{"formula": "aqueous-phase silicon–nitrogen bond hydrolysis assisted by H3PO4 in silicon nitride modeled as the Si(NH2)(OH)2-NH2 cluster", "case": "3 further explicit waters, etchant at 1 mol/L, associative path", "xc": "PBE0-D3(BJ)/SMD//B3LYP-D4", "remark": "this method missed its lab check", "Gibbs energy of the second transition state relative to the separated reactants (2 H transfers, 25 °C) [kJ/mol]": -21.6}
{"formula": "non-crystalline In-Zn oxide of metal composition In:Zn = 1:3", "case": "Zn atom (bonded to 5 O; to 4 O without the defect; 3.96 Å from the defect) at an O vacancy holding two H (charge +2; as one H on metal and a hydroxyl; the missing O was bonded to 1 In and 3 Zn; nearest metals In at 1.9 Å, Zn at 2.2 Å, Zn at 2.2 Å, Zn at 2.3 Å and In at 3.3 Å)", "xc": "LAK on r2SCAN geometries", "remark": "such values missed their lab check; a learned potential made the glass", "quadrupole coupling C_Q of ⁶⁷Zn [MHz]": -20.6}